First-principles data

orthorhombic Cd5 S4 Se1 in Cmc21, #36, (510) surface
functional: r²SCAN+rVV10
valence band maximum below the vacuum level: 6.15 eV

Y5Ge3C in P63/mcm, (11-22) surface
functional: r²SCAN+rVV10
vacuum work function: 3.50 eV